Compound; Symmetry; Theory; Density of states within about 0.4 eV of the Fermi energy [states/eV per atom]
trigonal Ti3Mo3Al2C4; P-3m1; PBEsol; 0.384